DFT results

HSE run on c-Si, Au_Si-C_Si, charge -1, spin 1, about C3v symmetry, nucleus: Si with 3 Si at 2.35 Å and 1 Au at 2.47 Å, 2.47 Å from the atom with the most spin, mean of 3 alike (remark: the isotropic part lacks core polarization) finished: Fermi-contact hyperfine coupling a for silicon-29 = -95.3 MHz, ²⁹Si anisotropic HFCC A_aniso (A∥ = A_iso + 2A_aniso) = -14.5 MHz